We ran DFT-PBEsol on GaAl5P4As2 (P3m1) and found that its stiffness matrix element C13 is 42.71 GPa, its stiffness matrix element C33 is 158.3 GPa, its stiffness matrix element C44 is 39.08 GPa, its Poisson's ratio (Voigt–Reuss–Hill average) is 0.269 and its calculated Vickers hardness (empirical relation) is 6.719 GPa.
When Zn2PdTa (P4/mmm, no. 123) is calculated with DFT-PBEsol, the stiffness matrix element C13 is 161.2 GPa, the stiffness matrix element C33 is 169.4 GPa, the stiffness matrix element C44 is 114.9 GPa, the Poisson's ratio (Voigt–Reuss–Hill average) is 0.359, the isotropic aggregate VP is 4.490 km/s and the shear sound speed (polycrystalline) is 2.104 km/s.
When ScInTe2 (R-3m) is calculated with DFT-r2SCAN, the stiffness matrix element C13 is 21.18 GPa, the stiffness matrix element C33 is 55.63 GPa, the stiffness matrix element C44 is 28.81 GPa, the Poisson's ratio (Voigt–Reuss–Hill average) is 0.226, the isotropic aggregate VP is 3.402 km/s and the shear sound speed (polycrystalline) is 2.023 km/s.
When ordered In0.8Al0.2P (I-4m2, no. 119) is calculated with DFT-PBEsol, the stiffness matrix element C13 is 55.41 GPa, the stiffness matrix element C33 is 99.00 GPa, the stiffness matrix element C44 is 45.81 GPa, the Poisson's ratio (Voigt–Reuss–Hill average) is 0.289, the calculated Vickers hardness (empirical relation) is 5.230 GPa and the isotropic aggregate VP is 5.163 km/s.
When Zn4Be3Te7 (R3m, no. 160) is calculated with DFT-PBEsol, the stiffness matrix element C13 is 29.56 GPa, the stiffness matrix element C33 is 109.5 GPa, the stiffness matrix element C44 is 25.43 GPa and the Poisson's ratio (Voigt–Reuss–Hill average) is 0.273.
When PdCo6 (P-3m1, no. 164) is calculated with DFT-PBEsol, the stiffness matrix element C13 is 134.8 GPa, the stiffness matrix element C33 is 425.5 GPa, the stiffness matrix element C44 is 93.51 GPa, the largest on-site spin moment is 1.789 μB and the Poisson's ratio (Voigt–Reuss–Hill average) is 0.300.
We ran DFT-PBEsol on Li2HCl (R-3m, no. 166) and found that its stiffness matrix element C13 is 13.09 GPa, its stiffness matrix element C33 is 66.49 GPa, its stiffness matrix element C44 is 23.83 GPa, its Poisson's ratio (Voigt–Reuss–Hill average) is 0.233, its isotropic aggregate VP is 6.257 km/s and its shear sound speed (polycrystalline) is 3.690 km/s.
We ran DFT-PBEsol on YFe4As2 (P42/mnm) and found that its stiffness matrix element C13 is 130.2 GPa, its stiffness matrix element C33 is 250.3 GPa, its stiffness matrix element C44 is 112.1 GPa, its largest on-site spin moment is 0.653 μB, its Poisson's ratio (Voigt–Reuss–Hill average) is 0.297 and its isotropic aggregate VP is 5.937 km/s.
When AlIn4P4As (I-4m2, no. 119) is calculated with DFT-PBEsol, the stiffness matrix element C13 is 53.59 GPa, the stiffness matrix element C33 is 94.97 GPa, the stiffness matrix element C44 is 43.19 GPa, the Poisson's ratio (Voigt–Reuss–Hill average) is 0.291, the calculated Vickers hardness (empirical relation) is 4.988 GPa and the isotropic aggregate VP is 4.946 km/s.
We ran DFT-PBEsol on AgCo2 (P-3m1, no. 164) and found that its stiffness matrix element C13 is 98.51 GPa, its stiffness matrix element C33 is 284.7 GPa, its stiffness matrix element C44 is 38.09 GPa, its largest on-site spin moment is 1.708 μB, its Poisson's ratio (Voigt–Reuss–Hill average) is 0.353 and its isotropic aggregate VP is 5.056 km/s.
We ran DFT-PBEsol on CrTaP (P-62m, no. 189) and found that its stiffness matrix element C13 is 219.2 GPa, its stiffness matrix element C33 is 338.1 GPa, its stiffness matrix element C44 is 168.5 GPa, its largest on-site spin moment is 0.169 μB, its Poisson's ratio (Voigt–Reuss–Hill average) is 0.298 and its isotropic aggregate VP is 6.186 km/s.
When AlZrSc (I4mm, no. 107) is calculated with DFT-PBEsol, the stiffness matrix element C13 is 81.35 GPa, the stiffness matrix element C33 is 107.7 GPa, the stiffness matrix element C44 is 93.31 GPa, the Poisson's ratio (Voigt–Reuss–Hill average) is 0.277, the isotropic aggregate VP is 5.825 km/s and the shear sound speed (polycrystalline) is 3.237 km/s.
We ran DFT-PBEsol on Ga4Mn3 (R-3m, no. 166) and found that its stiffness matrix element C13 is 64.67 GPa, its stiffness matrix element C33 is 195.4 GPa, its stiffness matrix element C44 is 42.52 GPa, its largest on-site spin moment is 2.509 μB, its Poisson's ratio (Voigt–Reuss–Hill average) is 0.322 and its isotropic aggregate VP is 4.989 km/s.
We ran DFT-PBEsol on AuMoZr2 (P4/mmm, no. 123) and found that its stiffness matrix element C13 is 121.6 GPa, its stiffness matrix element C33 is 190.7 GPa, its stiffness matrix element C44 is 36.50 GPa, its Poisson's ratio (Voigt–Reuss–Hill average) is 0.381, its isotropic aggregate VP is 4.435 km/s and its shear sound speed (polycrystalline) is 1.947 km/s.
We ran rVV10 on Sr2SeBr2 (R-3m, no. 166) and found that its stiffness matrix element C13 is 13.89 GPa, its stiffness matrix element C33 is 26.43 GPa, its stiffness matrix element C44 is 9.40 GPa and its Poisson's ratio (Voigt–Reuss–Hill average) is 0.280.
We ran rVV10 on Cu2SnCl6 (R3) and found that its stiffness matrix element C13 is 9.16 GPa, its stiffness matrix element C33 is 30.32 GPa, its stiffness matrix element C44 is 4.93 GPa and its Poisson's ratio (Voigt–Reuss–Hill average) is 0.322.
We ran HISS on BiCa2SbO6 (R-3, no. 148) and found that its stiffness matrix element C13 is 83.07 GPa, its stiffness matrix element C33 is 202.8 GPa, its stiffness matrix element C44 is 67.55 GPa and its Poisson's ratio (Voigt–Reuss–Hill average) is 0.289.
We ran DFT-PBEsol on NiCo2Ir (P4/mmm, no. 123) and found that its stiffness matrix element C13 is 184.6 GPa, its stiffness matrix element C33 is 350.7 GPa, its stiffness matrix element C44 is 171.3 GPa, its largest on-site spin moment is 1.552 μB and its Poisson's ratio (Voigt–Reuss–Hill average) is 0.270.
When Zn2BeMgO4 (I-42m, no. 121) is calculated with DFT-PBEsol, the stiffness matrix element C13 is 134.1 GPa, the stiffness matrix element C33 is 181.5 GPa, the stiffness matrix element C44 is 91.48 GPa, the Poisson's ratio (Voigt–Reuss–Hill average) is 0.333, the isotropic aggregate VP is 7.106 km/s and the shear sound speed (polycrystalline) is 3.560 km/s.
When PdCo2Fe3 (P4/mmm, no. 123) is calculated with DFT-PBEsol, the stiffness matrix element C13 is 179.5 GPa, the stiffness matrix element C33 is 281.8 GPa, the stiffness matrix element C44 is 125.3 GPa, the largest on-site spin moment is 2.856 μB, the Poisson's ratio (Voigt–Reuss–Hill average) is 0.307 and the isotropic aggregate VP is 5.961 km/s.
We ran DFT-PBEsol on CoMn3 (I4/mmm, no. 139) (remark: doubtful) and found that its stiffness matrix element C13 is 159.7 GPa, its stiffness matrix element C33 is 365.5 GPa, its stiffness matrix element C44 is 202.6 GPa, its largest on-site spin moment is 1.713 μB, its Poisson's ratio (Voigt–Reuss–Hill average) is 0.225 and its isotropic aggregate VP is 6.962 km/s.
When Sc2Se3 (R-3m, no. 166) is calculated with rVV10, the stiffness matrix element C13 is 15.34 GPa, the stiffness matrix element C33 is 50.40 GPa, the stiffness matrix element C44 is 10.76 GPa and the Poisson's ratio (Voigt–Reuss–Hill average) is 0.268.
When Ge3Si3C8 (R3m) is calculated with DFT-PBEsol, the stiffness matrix element C13 is 60.53 GPa, the stiffness matrix element C33 is 533.8 GPa, the stiffness matrix element C44 is 148.0 GPa, the Poisson's ratio (Voigt–Reuss–Hill average) is 0.191 and the calculated Vickers hardness (empirical relation) is 24.86 GPa.
We ran DFT-PBEsol on Co4Ca2Ge3P (P4mm, no. 99) and found that its stiffness matrix element C13 is 82.25 GPa, its stiffness matrix element C33 is 158.6 GPa, its stiffness matrix element C44 is 79.57 GPa, its largest on-site spin moment is 0.235 μB and its Poisson's ratio (Voigt–Reuss–Hill average) is 0.245.